Computed values

monoclinic CdIn2I2Br2 (C2/m) by r²SCAN+rVV10 -> formation energy -0.7 eV/atom